First-principles data

crystal; symmetry; functional; average volume per atom [Å3/atom]
Fr2LiAsS4; #36; r2SCAN+rVV10; 30.5
Y7Zn2Te2; #44; r²SCAN; 28.0